Simulation summary

Task: estimate the r²SCAN+rVV10 result for Mo2Pb3CaO10 [Pmm2].
Answer: mean nearest-neighbour (NN) distance of calcium for a coordination number of 4 2.287 Å

Task: estimate the DFT-HSE06 result for MgCa3Ba4Ge4 [Pm].
Answer: mean nearest-neighbour (NN) distance of calcium for a coordination number of 4 3.113 Å and mean nearest-neighbour (NN) distance of magnesium for a coordination number of 4 3.030 Å

Task: estimate the DFT-HSE06 result for CaMgZn2Se4 [Amm2].
Answer: mean nearest-neighbour (NN) distance of calcium for a coordination number of 4 2.787 Å